First-principles data

Task: estimate the HSE06 + SOC result for electrons in Y2ZnPtO6 [P21/c].
Answer: Seebeck coefficient at 600 K (doping 1e+18 per cm³) -713 μV/K, Seebeck coefficient at 600 K (doping 1e+19 per cm³) -514 μV/K, Seebeck coefficient at 600 K (doping 1e+20 per cm³) -318 μV/K and Seebeck coefficient at 600 K (doping 1e+21 per cm³) -140 μV/K

Task: estimate the r2SCAN + SOC result for valence-band holes in Ag₂CdSiSeS₃ [Cm, #8] (remark: The undoped crystal's own electrons and holes change the coefficient by 10 μV/K or more up to 10¹⁸ per cm³ at 900 K, and the second set's often at heavier doping and lower temperature too. Those values hang on the gap, and on giving electrons and holes the same relaxation time. r2SCAN usually makes a gap too narrow. HSE06 gives these bands a gap of 1.85 eV).
Answer: Seebeck coefficient at 600 K (doping 1e+18 per cm³) 671 μV/K, Seebeck coefficient at 600 K (doping 1e+19 per cm³) 472 μV/K, Seebeck coefficient at 600 K (doping 1e+20 per cm³) 276 μV/K and Seebeck coefficient at 600 K (doping 1e+21 per cm³) 108 μV/K

Task: estimate the r2SCAN + SOC result for holes in Cs2NaTbCl6 [Fm-3m].
Answer: Seebeck coefficient at 600 K (doping 1e+18 per cm³) 796 μV/K, Seebeck coefficient at 600 K (doping 1e+19 per cm³) 597 μV/K, Seebeck coefficient at 600 K (doping 1e+20 per cm³) 399 μV/K and Seebeck coefficient at 600 K (doping 1e+21 per cm³) 201 μV/K

Q: What does HSE06 + SOC give for holes in NaZn4As3 [R-3m]?
A: The Seebeck coefficient at 600 K (doping 1e+18 per cm³) is 480 μV/K, the Seebeck coefficient at 600 K (doping 1e+19 per cm³) is 307 μV/K, the Seebeck coefficient at 600 K (doping 1e+20 per cm³) is 154 μV/K and the Seebeck coefficient at 600 K (doping 1e+21 per cm³) is 53 μV/K.

Task: estimate the r2SCAN + SOC result for electron carriers in Cu₂SnSe₂S [Cmc2₁, #36] (remark: The undoped crystal's own electrons and holes change the coefficient by 10 μV/K or more up to 10¹⁸ per cm³ at 300 K, up to 10¹⁹ at 600 K and up to 10²⁰ at 900 K, and the second set's often at heavier doping and lower temperature too. Those values hang on the gap, and on giving electrons and holes the same relaxation time. r2SCAN usually makes a gap too narrow. HSE06 gives these bands a gap of 0.43 eV).
Answer: Seebeck coefficient at 600 K (doping 1e+18 per cm³) -78 μV/K, Seebeck coefficient at 600 K (doping 1e+19 per cm³) -102 μV/K, Seebeck coefficient at 600 K (doping 1e+20 per cm³) -134 μV/K and Seebeck coefficient at 600 K (doping 1e+21 per cm³) -78 μV/K

Task: estimate the r2SCAN + SOC result for valence-band holes in Cu₂ZnSiSeS₃ [Cm, #8].
Answer: Seebeck coefficient at 600 K (doping 1e+18 per cm³) 709 μV/K, Seebeck coefficient at 600 K (doping 1e+19 per cm³) 512 μV/K, Seebeck coefficient at 600 K (doping 1e+20 per cm³) 320 μV/K and Seebeck coefficient at 600 K (doping 1e+21 per cm³) 160 μV/K

Task: estimate the HSE06 + SOC result for electron carriers in chalcopyrite MgGeAs₂.
Answer: Seebeck coefficient at 600 K (doping 1e+18 per cm³) -356 μV/K, Seebeck coefficient at 600 K (doping 1e+19 per cm³) -208 μV/K, Seebeck coefficient at 600 K (doping 1e+20 per cm³) -178 μV/K and Seebeck coefficient at 600 K (doping 1e+21 per cm³) -101 μV/K

Task: estimate the r2SCAN + SOC result for holes in Ca2HfS4 [Cmmm].
Answer: Seebeck coefficient at 600 K (doping 1e+18 per cm³) 662 μV/K, Seebeck coefficient at 600 K (doping 1e+19 per cm³) 465 μV/K, Seebeck coefficient at 600 K (doping 1e+20 per cm³) 285 μV/K and Seebeck coefficient at 600 K (doping 1e+21 per cm³) 148 μV/K